DFT results

Within ωB97X-D3(BJ), the gas-phase formation of Mo(SiH3)I3 and SiH3I from MoI4 and Si2H6 by silylation is found to have a length of the new molybdenum–silicon bond in the first reaction product of 2.46 angstrom, a Mo-Si Mayer BO (bond formed, product 1) of 1.02, a Hirshfeld charge q(Mo) in the first product of 0.30 e, a Si-I bond length in the second product (bond formed by the reaction) of 2.42 angstrom, a BO_Mayer(Si–I) of the new bond in product 2 of 1.14 and a Hirshfeld charge on Si in the second product of 0.28 e.